{"formula": "Co₂FeAl", "sg": "Fm-3m, #225", "xc": "EAM (force field)", "bulk modulus B [GPa]": 173}
{"formula": "PdAg₂Cu₃Sn₂", "sg": "Pm, #6", "xc": "PET-MAD-S 1.6 (machine-learned potential)", "bulk modulus B [GPa]": 106}
{"formula": "CaMgAsCl", "sg": "Pmm2", "xc": "SevenNet-0 (machine-learned potential)", "bulk modulus B [GPa]": 38}
{"formula": "antifluorite dicalcium silicide", "xc": "r2SCAN+D3(BJ)", "bulk modulus B [GPa]": 41}
{"formula": "CaMn₂Se₄", "sg": "Fd-3m, #227", "xc": "MACE-MPA-0 (machine-learned potential)", "bulk modulus B [GPa]": 60}
{"formula": "Cs₃BrI₂", "sg": "P4/mmm, #123", "xc": "DFT-LDA", "bulk modulus B [GPa]": 19}
{"formula": "rock-salt yttrium arsenide", "xc": "r²SCAN", "bulk modulus B [GPa]": 82}
{"formula": "CsCl-type ZnLa", "sg": "Pm-3m", "xc": "PET-OMat-S (machine-learned potential)", "bulk modulus B [GPa]": 44}
{"formula": "Al₂PAs", "sg": "P3m1, #156", "xc": "GFN1-xTB (tight binding)", "bulk modulus B [GPa]": 69}
{"formula": "Sn₄SSeTe₂", "sg": "P2/m, #10", "case": "on the lattice of Pb4SSeTe2", "xc": "GGA-PBE", "bulk modulus B [GPa]": 32}
{"formula": "SiGe", "sg": "Cm", "xc": "GFN1-xTB (tight binding)", "bulk modulus B [GPa]": 78}
{"formula": "GaAl₄As₅", "sg": "R3m, #160", "xc": "GFN1-xTB (tight binding)", "bulk modulus B [GPa]": 64}